Simulation summary

r2SCAN+rVV10 run on Ba5As2PO (space group Cmc21) finished: hole mass (along c) = 0.47 m_e, hole mass (along a) = 2.5 m_e, hole mass (along b) = 7.4 m_e
DFT-r2SCAN run on Gd3Mg2Sb3O14 (space group R-3m) finished: hole mass (in the ab plane) = 3.0 m_e, hole mass (along c) = 0.89 m_e
r2SCAN+rVV10 run on C22H24N2NiO8 (space group P-1, no. 2) finished: hole mass (at 7° from [101]) = 16 m_e
DFT-r2SCAN run on Na3O7ScSi2 (space group Pnma, no. 62) finished: hole mass (along c) = 1.4 m_e, hole mass (along a) = 1.7 m_e, hole mass (along b) = 30 m_e
DFT-r2SCAN run on Ti2CoIrAs2 (titanium cobalt iridium arsenide) (space group Pm, no. 6) finished: hole mass (along b) = 0.76 m_e, hole mass (at 2° from a) = 1.1 m_e, hole mass (at 2° from the normal to the ab plane) = 14 m_e
r2SCAN+rVV10 run on RbAgCu2I4 (rubidium silver copper iodide) (space group I222, no. 23) finished: hole mass (along b) = 0.95 m_e, hole mass (along c) = 1.7 m_e, hole mass (along a) = 2.5 m_e
r2SCAN+U run on PdCrSbO6 (space group P42nm) finished: hole mass (in the ab plane) = 8.6 m_e
DFT-r2SCAN run on BeZnSn2As4 (beryllium zinc tin arsenide) (space group I-42m, no. 121) finished: hole mass (in the ab plane) = 0.30 m_e, hole mass (along c) = 0.35 m_e
DFT-r2SCAN run on monazite-type yttrium(III) phosphate finished: hole mass (along b) = 2.6 m_e, hole mass (at 7° from c) = 7.2 m_e, hole mass (at 7° from the normal to the bc plane) = 17 m_e
r2SCAN+rVV10 run on C10H10N8 (space group P2_1/c, no. 14) finished: hole mass (along b) = 1.3 m_e, hole mass (at 2° from a) = 15 m_e
r2SCAN+rVV10 run on RbNp2Cl7 (rubidium neptunium chloride) (space group Cmmm, no. 65) finished: hole mass (along b) = 2.9 m_e, hole mass (along a) = 9.1 m_e
r2SCAN+U+rVV10 run on LiMoBr6 (lithium molybdenum bromide) (space group C2/m, no. 12) finished: hole mass (at 9° from [10−1]) = 2.0 m_e, hole mass (along b) = 3.3 m_e, hole mass (at 8° from [101]) = 3.8 m_e
r2SCAN+rVV10 run on GdPS2Se2 (space group P-1, no. 2) finished: hole mass (along a) = 0.67 m_e, hole mass (at 12° from [011]) = 2.4 m_e, hole mass (at 17° from [01−1]) = 7.5 m_e
r2SCAN+rVV10 run on NaMg2In2Cl7 (sodium magnesium indium chloride) (space group C2/m, no. 12) finished: hole mass (along b) = 0.95 m_e, hole mass (along a) = 1.2 m_e
r2SCAN+rVV10 run on C22H28Cl6O2Sn2 (space group P-1, no. 2) finished: hole mass (along b) = 2.3 m_e
r2SCAN+rVV10 run on Ba2(C2HO4)2(C2O4)·2H2O (space group P21/c) finished: hole mass (at 14° from c) = 4.5 m_e, hole mass (at 14° from the normal to the bc plane) = 18 m_e
r2SCAN+rVV10 run on LaO(NO3) (space group Pcca) finished: hole mass (along a) = 2.3 m_e, hole mass (along b) = 2.4 m_e, hole mass (along c) = 14 m_e
r2SCAN+rVV10 run on C13H22O (space group P-1, no. 2) finished: hole mass (at 6° from a) = 23 m_e
DFT-r2SCAN run on SrMgCr2O8 (strontium magnesium chromium oxide) (space group P-3m1, no. 164) finished: hole mass (in the ab plane) = 1.6 m_e
r2SCAN+rVV10 run on Sr5As4 (strontium arsenide) (space group Cmce, no. 64) finished: hole mass (along c) = 0.45 m_e, hole mass (along b) = 0.79 m_e
DFT-r2SCAN run on Ag2Mg3Cl8 (silver magnesium chloride) (space group C2/m, no. 12) finished: hole mass (along b) = 1.2 m_e, hole mass (along a) = 3.5 m_e
DFT-r2SCAN run on AgInF6 (silver indium fluoride) (space group R-3, no. 148) finished: hole mass (in the ab plane) = 16 m_e
r2SCAN+rVV10 run on KLiAg2I4 (potassium lithium silver iodide) (space group I222, no. 23) finished: hole mass (along b) = 0.41 m_e, hole mass (along a) = 0.52 m_e, hole mass (along c) = 0.86 m_e
r2SCAN+rVV10 run on C10H15Cl (space group P-1, no. 2) finished: hole mass (at 10° from the normal to the ac plane) = 1.6 m_e, hole mass (at 10° from a) = 2.9 m_e, hole mass (at 2° from c) = 18 m_e
DFT-r2SCAN run on barium metatantalate (BaTa2O6) (space group P-31m, no. 162) finished: hole mass (in the ab plane) = 1.2 m_e, hole mass (along c) = 1.4 m_e
DFT-r2SCAN run on AsO8P2Rb (space group P-3, no. 147) finished: hole mass (in the ab plane) = 4.4 m_e, hole mass (along c) = 2.4 m_e
DFT-r2SCAN run on Rb3SrPb2F9 (space group P-3m1) finished: hole mass (in the ab plane) = 1.0 m_e, hole mass (along c) = 1.2 m_e
r2SCAN+rVV10 run on dithallium tritelluride (Tl2Te3) (space group Cc, no. 9) finished: hole mass (at 16° from the normal to the ab plane) = 0.28 m_e, hole mass (along b) = 0.36 m_e, hole mass (at 16° from a) = 1.0 m_e
DFT-r2SCAN run on RbNaMo3O10 (space group Pnma) finished: hole mass (along b) = 3.1 m_e, hole mass (along c) = 24 m_e, hole mass (along a) = 43 m_e
r2SCAN+rVV10 run on RbIBr2 (space group P63/mmc) finished: hole mass (in the ab plane) = 6.4 m_e, hole mass (along c) = 1.5 m_e
r2SCAN+U+rVV10 run on Cl9GeK3Mn2 (space group P-3m1, no. 164) finished: hole mass (in the ab plane) = 0.91 m_e, hole mass (along c) = 5.5 m_e
DFT-r2SCAN run on Ga2GeSe (space group I-42d, no. 122) finished: hole mass (in the ab plane) = 0.49 m_e, hole mass (along c) = 0.58 m_e